Simulation summary

Task: estimate the HSE03 result for Tl$_{4}$SSe (No. 12) (-0.8% biaxial strain in the (010) plane).
Answer: density of states within about 0.2 eV of the Fermi level 0.051 states/eV per atom

Q: What does DFT (PBEsol) give for Fe$_{5}$CoNi$_{4}$ (No. 65)?
A: The density of states within about 0.2 eV of the Fermi level is 0.779 states/eV per atom and the largest spin moment on one atom is 2.606 μB.

Task: estimate the SCAN result for IrGa (No. 166).
Answer: density of states within about 0.2 eV of the Fermi level 0.571 states/eV per atom and mean Fermi velocity 6.694 10⁵ m/s

Q: What does PBEsol+SOC give for VFeCo$_{6}$ (No. 187) (remark: doubtful)?
A: The density of states within about 0.2 eV of the Fermi level is 1.296 states/eV per atom, the largest spin moment on one atom is 2.069 μB and the largest orbital moment on one atom, in size is 0.051 μB.

Task: estimate the r2SCAN meta-GGA result for TaPt2Al5 (I4/mmm) (on the lattice of TaNi2Al5).
Answer: density of states within about 0.2 eV of the Fermi level 0.369 states/eV per atom, shear modulus (Hill average) 99.95 GPa, Young's modulus (Hill average) 263.7 GPa, elastic constant C11 347.7 GPa, elastic constant C12 150.3 GPa and elastic constant C13 216.5 GPa

Task: estimate the HSE06 hybrid DFT result for Zr$_{3}$Pd$_{2}$NiAl$_{3}$ (No. 189).
Answer: density of states within about 0.2 eV of the Fermi level 0.222 states/eV per atom

Task: estimate the r2SCAN+rVV10 result for Ni$_{2}$CuSn (No. 123) (on the lattice of Pd2CuSn).
Answer: density of states within about 0.2 eV of the Fermi level 0.587 states/eV per atom, mean Fermi velocity 4.507 10⁵ m/s and largest spin moment on one atom 0.000 μB

Task: estimate the DFT-LDA result for Ti2Mo2Ru (I4/mmm) (-2.4% uniaxial strain along [100]).
Answer: density of states within about 0.2 eV of the Fermi level 0.495 states/eV per atom

Q: What does r2SCAN+SOC give for Sr$_{6}$IrO (No. 162) (+1.6% uniaxial strain along [0001], other dimensions held)?
A: The density of states within about 0.2 eV of the Fermi level is 0.647 states/eV per atom, the energy relative to the unstrained cell is 2.043 meV/atom and the uniaxial stress, positive in tension is 0.964 GPa.

Task: estimate the DFT (PBEsol) result for Sc$_{3}$AlO (No. 221) (-1.5% biaxial strain in the (111) plane).
Answer: density of states within about 0.2 eV of the Fermi level 0.613 states/eV per atom, energy relative to the unstrained cell 5.713 meV/atom and mean in-plane stress, positive in tension -3.686 GPa

Task: estimate the r2SCAN meta-GGA result for TcBa2Se4 (I4/mmm, No. 139) (-1.2% isotropic strain within the (100) plane).
Answer: density of states within about 0.2 eV of the Fermi level 0.597 states/eV per atom, energy relative to the unstrained cell 2.388 meV/atom and mean in-plane stress, positive in tension -1.072 GPa

Q: What does DFT-LDA give for BaMgZn$_{2}$ (No. 160)?
A: The density of states within about 0.2 eV of the Fermi level is 0.741 states/eV per atom and the mean Fermi velocity is 3.989 10⁵ m/s.

Task: estimate the HSE06 hybrid DFT result for NbPt$_{2}$Al (No. 225) (on the lattice of NbRu2Al).
Answer: density of states within about 0.2 eV of the Fermi level 0.478 states/eV per atom and mean Fermi velocity 6.373 10⁵ m/s

Task: estimate the DFT-LDA result for V$_{5}$CoSi$_{2}$ (No. 115) (+2.4% uniaxial strain along [110]).
Answer: density of states within about 0.2 eV of the Fermi level 0.782 states/eV per atom

Q: What does mBEEF give for Bi$_{5}$As$_{4}$Te (No. 71) (at 3 GPa)?
A: The density of states within about 0.2 eV of the Fermi level is 0.341 states/eV per atom.

Task: estimate the r2SCAN meta-GGA result for PtSn4-type IrSn$_{4}$ (+2% uniaxial strain along [001], other dimensions held) (remark: doubtful).
Answer: density of states within about 0.2 eV of the Fermi level 0.386 states/eV per atom and energy relative to the unstrained cell 4.336 meV/atom